DFT results

At the r2SCAN on r2SCAN+rVV10 geometries level, an I atom (bonded to Ti, and to Si of the surface; one of 3 alike) of intact adsorbed TiI4 on clean Si(100)-p(2×2) surface with asymmetric dimers (coverage 0.85 per nm²) (remark: at best metastable, as a reacted form is lower; less sure, as electrons probably drifted into a level that the hole pulls down) shows a QTAIM charge of I in the presence of the core hole, including the hole's charge of 0.05 e and a core-hole-induced increase in the adsorbate's Bader electron count (overestimates CT) of 0.32.